{"formula": "Pt₂SSe₃", "sg": "Pm", "case": "freestanding sheet, 2 layers thick", "xc": "r2SCAN+D3(BJ)", "remark": "doubtful", "ionisation energy [eV]": 5.64}
{"formula": "Ga₃NAsSb (010) surface", "sg": "Cm", "case": "5.7 Å thick layer", "xc": "r2SCAN+SOC", "ionisation energy [eV]": 5.19}
{"formula": "ScAgTe₂O₈ (010) surface", "sg": "Cmmm", "case": "7.1 Å thick layer", "xc": "HSE06", "ionisation energy [eV]": 6.69}
{"formula": "Pb₄SnTe₅ (100) surface", "sg": "Immm", "case": "9.1 Å thick layer", "xc": "HSE06", "ionisation energy [eV]": 4.85}
{"formula": "Cs₂CeI₆ (111) surface", "sg": "Fm3̄m", "case": "20.3 Å thick layer", "xc": "PBEsol", "ionisation energy [eV]": 5.76}
{"formula": "Sb₂SSeTe", "case": "freestanding sheet", "xc": "LDA", "remark": "doubtful", "ionisation energy [eV]": 5.60}
{"formula": "cadmium diiodide", "case": "freestanding sheet", "xc": "HISS", "ionisation energy [eV]": 7.37}
{"formula": "double perovskite In₂MnNiO₆ (010) surface", "case": "8.0 Å thick layer", "xc": "vdW-DF2", "ionisation energy [eV]": 6.15}
{"formula": "orthorhombic SiP2", "sg": "Pnma", "case": "sheet, 2 layers", "xc": "HSE06+D3(BJ)", "ionisation energy [eV]": 6.05}
{"formula": "Ca₄N₂ClI (112̄0) surface", "sg": "R3̄m", "case": "3.7 Å thick layer", "xc": "HSE06", "ionisation energy [eV]": 3.56}
{"formula": "HfAuN (101̄1) surface", "sg": "R3̄m", "case": "12.1 Å thick layer", "xc": "vdW-DF-C09", "remark": "doubtful: the cells may differ in a second way, such as a distortion that only some of them made, so their differences needn't come from the stated change", "ionisation energy [eV]": 4.75}
{"formula": "Cd₄ZnS₅ (100) surface", "sg": "Imm2", "case": "8.1 Å thick layer", "xc": "HSE06", "ionisation energy [eV]": 6.63}
{"formula": "Cs2SnCl4Br2", "sg": "I4/mmm", "case": "(100) surface, 11.3 Å film", "xc": "HSE06", "ionisation energy [eV]": 7.73}
{"formula": "Pt₃NiO₈", "case": "Ni_Pt× in a sheet, 36-atom host supercell", "xc": "r2SCAN", "ionisation energy [eV]": 7.55}
{"formula": "rubidium bisulfide (112̄0) surface", "sg": "R3m", "case": "7.7 Å thick layer", "xc": "PBEsol", "ionisation energy [eV]": 4.58}
{"formula": "HfTiS₂Se₂", "sg": "P2/m", "case": "freestanding sheet, number of layers: 1", "xc": "r2SCAN", "ionisation energy [eV]": 5.78}
{"formula": "CsSnSb (112̄0) surface", "sg": "P6₃mc", "case": "6.7 Å thick layer", "xc": "HSE06", "ionisation energy [eV]": 3.14}
{"formula": "KBiSeTe", "sg": "R3m", "case": "(11-20) surface, 10.9 Å film", "xc": "HSE06", "ionisation energy [eV]": 4.82}
{"formula": "InGaNAs (010) surface", "sg": "Cm", "case": "3.7 Å thick layer", "xc": "HSE12s", "remark": "doubtful: this k-mesh is coarse for a metal", "ionisation energy [eV]": 5.73}
{"formula": "Ag₂ZrCl₆ (101̄1) surface", "sg": "R3̄", "case": "10.9 Å thick layer", "xc": "r2SCAN", "ionisation energy [eV]": 7.06}
{"formula": "Y₄AlCl₅ (010) surface", "sg": "C2/m", "case": "7.5 Å thick layer", "xc": "r2SCAN", "ionisation energy [eV]": 2.86}
{"formula": "Li2PdI6", "sg": "P-31m", "case": "sheet, 1 layer", "xc": "mBEEF", "ionisation energy [eV]": 6.62}
{"formula": "sodium acid fluoride (001) surface", "sg": "Pnnm", "case": "5.2 Å thick layer", "xc": "HSE06", "ionisation energy [eV]": 9.40}
{"formula": "SrBeAsH (112̄0) surface", "sg": "P3m1", "case": "7.9 Å thick layer", "xc": "MS-B86bl", "ionisation energy [eV]": 4.09}